When tetragonal Ba₂BiTaO₆ (P4/mmm) (external pressure of 8 GPa) is calculated with TPSS, the volume per atom is 15.1 A^3/atom.